Simulation summary

Within SevenNet-0 (machine-learned potential), O substituting for N in Mg3AuN in Pm-3m (1 in 8) is found to have a substitutional energy of -1.82 eV. TaPt2(110) in I4/mmm (4.8 Å film) was studied in DFT-r2SCAN, where its WF equals 4.78 eV. In5N2P2Sb in I-4m2 was studied in DFT-PBEsol, where its stiffness matrix element C44 equals 27.40 GPa, its Voigt-Reuss-Hill Poisson ratio ν_VRH equals 0.347, its polycrystalline longitudinal sound velocity equals 4.351 km s⁻¹, its transverse elastic wave velocity in the polycrystal equals 2.108 km s⁻¹ and its Debye temperature (elastic) equals 249.9 K. Cs2GeAs2 in Ibam was studied in DFT-HSE06, where its lattice parameter along the a axis equals 7.723 Å, its b-axis length equals 14.68 Å and its lattice constant c equals 6.651 Å. A Hg-on-Al substitution in CrAlF6 in R-3 (1 in 4) was studied in DFT-PBEsol, where its calculated max. energy gap near E_F equals 1.534 eV and its calculated energy gap between occupied and unoccupied states equals 0.000 eV. Within TASK, a Ti-on-vanadium substitution in Mg3V2O8 in R-3m (1 in 4) is found to have a total magnetization of the cell of 1 μ_B and a largest atomic spin magnetic moment of 0.203 μ_B. Within PET-OMat-S (machine-learned potential), TiNb2Mo3 in P4/mmm is found to have a bulk modulus B of 190 GPa. NiAu6Cu5(001) in Immm (17.9 Å film) was studied in DFT-HSE06, where its calculated VBM–CBM gap equals 0.00 eV. ScTiTaO6 in P42nm was studied in DFT-PBEsol, where its ΔH_f equals -3.22 eV atom⁻¹. A neutral S-on-Se antisite defect (site 2 of 3) in Cd5SSe3Te in Cm (30-atom cell) was studied in N12-SX, where its calculated max. energy gap near E_F equals 0.814 eV and its calculated energy gap between occupied and unoccupied states equals 0.814 eV. Within HSE12, BaV2F6 in P-31m (remark: not the ground state) is found to have a calculated max. energy gap near E_F of 3.702 eV, a calculated energy gap between occupied and unoccupied states of 3.702 eV and a largest atomic spin magnetic moment of 2.460 μ_B. F substituting for N (site 2 of 2) in Ta5CN4 in P-6m2 (1 in 16) was studied in DFT-r2SCAN, where its substitutional energy equals 1.91 eV. A Nb-on-Cr substitution in CrAuSe4 in P2/m (1 in 4) was studied in DFT-r2SCAN (remark: doubtful), where its total magnetization of the cell equals 1.004 μ_B. Within r²SCAN+SOC, a neutral Sc-on-Hf antisite (next to 4 Ti and 8 Zr) in ScHf2Zr4Ti in P4/mmm (32-atom cell, from the pure elements) (remark: doubtful: it includes the strain energy of another functional's geometry) is found to have an E_f of -0.02 eV. Ti4Ta3MoC6 in P1 was studied in HISS+SOC, where its calculated VBM–CBM gap equals 0.00 eV. Within rMS-RPBEl, a free-standing 2D crystal of V2CS2 in P-3m1 (2 layers) is found to have a WF of 5.33 eV. Within r²SCAN+rVV10, CrIr in P-6m2 is found to have a density of states within about 0.2 eV of the Fermi energy of 0.842 states/eV per atom and a mean Fermi velocity ⟨v_F⟩ of 4.279 10⁵ m/s. A Ga-on-Hg substitution (site 1 of 2) in Hg3ZrSe2Cl6 in P21/c (8.33% Ga) was studied in EV93, where its calculated max. energy gap near E_F equals 2.044 eV and its calculated energy gap between occupied and unoccupied states equals 0.252 eV. Fe substituting for Mn in BaMnRhP2 in I-4m2 (1 in 5) was studied in MACE-MPA-0 (machine-learned potential), where its substitutional energy equals 0.13 eV. Within DFT-PBEsol, K3H2F(100) in Immm (5.8 Å film) is found to have a calculated lowest direct bandgap of 2.808 eV. Within PBEsol+U, ZnAs2 in P21/c is found to have a calculated max. energy gap near E_F of 0.247 eV and a calculated energy gap between occupied and unoccupied states of 0.247 eV. Experiment gives it a band gap of 0.92 eV. Within GAM, a (100) film of Zr2Ge (about 8 Å thick, with Sb for the outermost Ge) is found to have a calculated VBM–CBM gap of 0.00 eV. Within DFT-PBEsol, Mg6AgAl(100) in I4/mmm (4.5 Å film) (remark: doubtful) is found to have a WF of 3.75 eV. Mg4Ag5Bi(110) in P4/mmm (4.8 Å film) was studied in DFT (LDA) (remark: doubtful: it includes the strain energy of another functional's geometry), where its E_surf equals 1.00 J/m^2.